Calculated properties

formula & system & method & remark & result \\
\hline
O2 adsorbed on bare GaP(110) & coverage 0.80 per nm², intact & ωB97M-V//r2SCAN+rVV10 & the same calculation in r2SCAN+rVV10 missed its lab check; at best metastable, as a reacted form is lower in r2SCAN+rVV10 & adsorbate binding energy E$_{b}$ (more negative = stronger binding) -0.81 eV \\
GeH$_{4}$ on clean GaAs(110) & intact molecule, surface coverage 0.74 nm^-2 & ωB97M-V//r2SCAN+rVV10 & the same calculation in r2SCAN+rVV10 missed its lab check & adsorbate binding energy E$_{b}$ (more negative = stronger binding) -0.39 eV \\
SiH$_{2}$I$_{2}$* on Si-terminated TaSi$_{2}$(10$\bar{1}$2) precovered by CH$_{3}$* at 7.9 nm⁻² & in-plane cell area 1.53 nm² & r2SCAN+rVV10//rev-vdW-DF2 & the same calculation in rev-vdW-DF2 missed its lab check on clean surfaces; the surface itself rearranges; an adsorbed state may be short-lived; it may split as it lands; the layer has a lower arrangement that the search missed & adsorption energy ΔE$_{ads}$ (exothermic negative) -0.51 eV \\
SiBr2Cl2 adsorbed on Si-terminated ZrSi2(021) (axes c < a < b) & - & RPBE//rev-vdW-DF2 & the same calculation in rev-vdW-DF2 missed its lab check & adsorption energy ΔE$_{ads}$ (exothermic negative) 0.33 eV; energy of formation from HCl(g), SiH$_{4}$(g), HBr(g) and H$_{2}$(g) -2.36 eV \\
adsorbed BH$_{3}$ on Mo(321) with preadsorbed I at 6.3 atoms/nm² & in-plane cell area 1.11 nm² & r2SCAN+rVV10//rev-vdW-DF2 & the same calculation in rev-vdW-DF2 missed its lab check on clean surfaces & adsorption energy ΔE$_{ads}$ (exothermic negative) -2.45 eV; E$_{ads}$ − E$_{ads}$(clean surface), positive if weaker 0.67 eV \\
CH$_{3}$ adsorbed on the Ru(0001) surface with 2.5 preadsorbed acetylacetonate ligands per nm² & 1.59 nm² cell, acac: acetylacetonate & r2SCAN+rVV10//rev-vdW-DF2 & the same calculation in rev-vdW-DF2 missed its lab check on clean surfaces & adsorption energy ΔE$_{ads}$ (exothermic negative) -2.45 eV \\
C$_{2}$H$_{4}$ on θ-TaN(0001) with a full NH layer in place of the next N layer & intact molecule, surface coverage 1.12 nm^-2 & r2SCAN+rVV10 & not checked against measurements; an idealized termination & adsorbate binding energy E$_{b}$ (more negative = stronger binding) -0.23 eV \\
Si$_{2}$H$_{6}$ on hydroxylated β-Ga$_{2}$O$_{3}$(010) with 5.8 nm⁻² terminal and 5.8 nm⁻² bridging OH & intact molecule, surface coverage 0.73 nm^-2 & ωB97M-V//r2SCAN+rVV10 & not checked against measurements & adsorbate binding energy E$_{b}$ (more negative = stronger binding) -0.55 eV \\
WCl5 adsorbed on a free monolayer of WSe2 & coverage 0.66 per nm², intact & HSE06-D3//r2SCAN+rVV10 & not checked against measurements; the gap nearly closes, so it's sensitive to the cell and method & adsorbate binding energy E$_{b}$ (more negative = stronger binding) -0.87 eV \\
hexacarbonyl(tert-butylacetylene)dicobalt adsorbed on pristine Pd(111) & intact molecule, surface coverage 0.61 nm^-2 & rev-vdW-DF2 & the same calculation in r2SCAN+rVV10 missed its lab check; partly dissociated, with a bond stretched by over 18% & adsorbate binding energy E$_{b}$ (more negative = stronger binding) -4.59 eV \\
adsorbed BF$_{3}$ on bare Ti(0001) & intact molecule, surface coverage 0.84 nm^-2 & vdW-DF2 & the same calculation in r2SCAN+rVV10 missed its lab check; at best metastable, as a reacted form is lower in r2SCAN+rVV10 & adsorbate binding energy E$_{b}$ (more negative = stronger binding) -1.09 eV \\
C2H2 adsorbed on Ir(100) & - & rev-vdW-DF2 & this method missed its lab check & adsorption energy ΔE$_{ads}$ (exothermic negative) -3.71 eV; formation energy relative to CH$_{4}$(g) and H$_{2}$(g) 0.79 eV \\
Ti(C$_{6}$H$_{6}$)$_{2}$ adsorbed on the Cl-precovered Si-terminated C54-TiSi$_{2}$(111) surface (8.8 Cl/nm²) & in-plane cell area 1.82 nm² & r2SCAN+rVV10//rev-vdW-DF2 & the same calculation in rev-vdW-DF2 missed its lab check on clean surfaces; the surface itself rearranges; an adsorbed state may be short-lived; the layer has a lower arrangement that the search missed; may include a further rebuilding of the surface & adsorption energy ΔE$_{ads}$ (exothermic negative) -1.44 eV \\
Co(CH$_{2}$CHCH$_{2}$)(CO)$_{3}$ on Co/Si-terminated CoSi(100) with 6.4 preadsorbed Cl atoms/nm² & in-plane cell area 1.56 nm² & rev-vdW-DF2 & this method missed its lab check on clean surfaces; the surface itself rearranges; the layer rearranges into a higher form than its reference, and a lower one may exist & adsorption energy ΔE$_{ads}$ (exothermic negative) -0.64 eV \\
SiF$_{4}$* on Si-terminated Mo$_{3}$Si(110) precovered with 14.8 Si*/nm² & in-plane cell area 1.35 nm² & r2SCAN+rVV10//rev-vdW-DF2 & the same calculation in rev-vdW-DF2 missed its lab check on clean surfaces; the layer has a lower arrangement that the search missed & adsorption energy ΔE$_{ads}$ (exothermic negative) -0.30 eV; E$_{ads}$ − E$_{ads}$(clean surface), positive if weaker -0.02 eV \\
SiH$_{3}$Cl on Si-terminated tetragonal WSi$_{2}$(112) with 14.5 preadsorbed Si atoms/nm² & in-plane cell area 1.24 nm² & RPBE//rev-vdW-DF2 & the same calculation in rev-vdW-DF2 missed its lab check on clean surfaces; the surface itself rearranges; the layer rearranges into a lower form than its reference; an adsorbed state may be short-lived; the search may have missed a lower arrangement of the layer & adsorption energy ΔE$_{ads}$ (exothermic negative) 0.00 eV; E$_{ads}$ − E$_{ads}$(clean surface), positive if weaker -0.14 eV \\
EtOH adsorbed on bare β-Si3N4(10-10) & intact molecule, surface coverage 0.76 nm^-2 & r2SCAN+rVV10 & not checked against measurements; a bond of the surface opens & adsorbate binding energy E$_{b}$ (more negative = stronger binding) -2.09 eV \\
CoCp(CO)2 adsorbed on bare monoclinic HfO2(001) & intact molecule, surface coverage 0.95 nm^-2 & HSE06-D3//r2SCAN+rVV10 & not checked against measurements; the surface is metastable, as it has a lower form; a bond of the surface opens & adsorbate binding energy E$_{b}$ (more negative = stronger binding) -2.64 eV \\
RuCp2 adsorbed on Si(100)-(2×1), with one Br on each dimer atom & coverage 0.85 per nm², intact & r2SCAN+rVV10 & not checked against measurements & adsorbate binding energy E$_{b}$ (more negative = stronger binding) -0.63 eV \\
ZrBr$_{4}$* on Al-terminated D0₂₃ (tI16) ZrAl$_{3}$(110) & - & r2SCAN+rVV10//rev-vdW-DF2 & the same calculation in rev-vdW-DF2 missed its lab check & adsorption energy ΔE$_{ads}$ (exothermic negative) -2.67 eV; formation energy relative to Zr(s), HBr(g) and H$_{2}$(g) -8.59 eV \\
Co(iPr-dad)2 adsorbed on Si-terminated CoSi2(111) precovered with 16.1 Si per nm² & 1.49 nm² cell, iPr-dad: 1,4-diisopropyl-1,4-diazabutadiene & r2SCAN+rVV10//rev-vdW-DF2 & the same calculation in rev-vdW-DF2 missed its lab check on clean surfaces & adsorption energy ΔE$_{ads}$ (exothermic negative) -1.66 eV \\
Ni(acac)2 adsorbed on Ni/Si-terminated NiSi(111) precovered with 3.9 CH3 per nm² & 1.54 nm² cell, acac: acetylacetonate & r2SCAN+rVV10//rev-vdW-DF2 & the same calculation in rev-vdW-DF2 missed its lab check on clean surfaces & adsorption energy ΔE$_{ads}$ (exothermic negative) -1.71 eV; E$_{ads}$ − E$_{ads}$(clean surface), positive if weaker 1.15 eV \\
2,2,6,6-tetramethyl-3,5-heptanedione (enol) adsorbed on hydroxylated anatase TiO2(001), with 4.7 terminal OH per nm² & intact molecule, surface coverage 0.39 nm^-2 & rev-vdW-DF2//r2SCAN+rVV10 & not checked against measurements; the real surface's reconstruction is left out & adsorbate binding energy E$_{b}$ (more negative = stronger binding) -0.94 eV \\
octafluorocyclobutane adsorbed on a free monolayer of WS2 & intact molecule, surface coverage 0.72 nm^-2 & r2SCAN+rVV10 & not checked against measurements & adsorbate binding energy E$_{b}$ (more negative = stronger binding) -0.34 eV \\
H$_{2}$O adsorbed on the MeCp-precovered Rh(211) surface (1.7 MeCp/nm²) & in-plane cell area 1.78 nm² & optB88-vdW//rev-vdW-DF2 & the same calculation in rev-vdW-DF2 missed its lab check on clean surfaces; the layer rearranges into a lower form than its reference & adsorption energy ΔE$_{ads}$ (exothermic negative) -0.56 eV \\
TaCl$_{5}$ adsorbed on Ta-precovered (17.9 nm⁻²) Al-terminated Al$_{3}$Ta(110) & in-plane cell area 1.4 nm² & optB88-vdW//rev-vdW-DF2 & the same calculation in rev-vdW-DF2 missed its lab check on clean surfaces; an adsorbed state may be short-lived; it may split as it lands & adsorption energy ΔE$_{ads}$ (exothermic negative) -6.63 eV; E$_{ads}$ − E$_{ads}$(clean surface), positive if weaker -4.30 eV \\
AlH3(N(CH3)3) adsorbed on Al-terminated RuAl(100) precovered with 7.4 CO per nm² & in-plane cell area 1.07 nm² & rev-vdW-DF2 & this method missed its lab check on clean surfaces & adsorption energy ΔE$_{ads}$ (exothermic negative) -2.47 eV; E$_{ads}$ − E$_{ads}$(clean surface), positive if weaker -0.36 eV \\
MoF$_{6}$/Ge(100)-(2×1) with OH and H on opposite ends of each dimer and every OH on the same side of the row & intact molecule, surface coverage 0.78 nm^-2 & RPBE-D3//r2SCAN+rVV10 & not checked against measurements; the gap nearly closes, so it's sensitive to the cell and method & adsorbate binding energy E$_{b}$ (more negative = stronger binding) -0.41 eV \\
atomic Cl adsorbed on Si-terminated PtSi(011) (axes b < a < c) precovered with 3.8 CH$_{2}$CHCH$_{2}$ per nm² & in-plane cell area 1.58 nm² & RPBE//rev-vdW-DF2 & the same calculation in rev-vdW-DF2 missed its lab check on clean surfaces & adsorption energy ΔE$_{ads}$ (exothermic negative) -3.27 eV; E$_{ads}$ − E$_{ads}$(clean surface), positive if weaker 0.21 eV \\
methanol on the bare IrO$_{2}$(110) surface & intact molecule, surface coverage 0.83 nm^-2 & RPBE & the same calculation in r2SCAN+rVV10 missed its lab check; the thin slab distorts & adsorbate binding energy E$_{b}$ (more negative = stronger binding) -1.20 eV \\
Si2H6 adsorbed on Si-terminated MnP-type RhSi(011) (axes b < a < c) precovered with 4.4 CH2CHCH2 per nm² & 1.58 nm² cell & rev-vdW-DF2 & this method missed its lab check on clean surfaces; an adsorbed state may be short-lived & adsorption energy ΔE$_{ads}$ (exothermic negative) -0.36 eV \\
SiH3(NMe2) adsorbed on amorphous Ta2O5 with 4.7 OH per nm² & intact molecule, surface coverage 0.79 nm^-2 & HSE06-D3//r2SCAN+rVV10 & not checked against measurements; one small patch, and a learned potential made the glass; the surface is metastable, as it has a lower form & adsorbate binding energy E$_{b}$ (more negative = stronger binding) -1.37 eV \\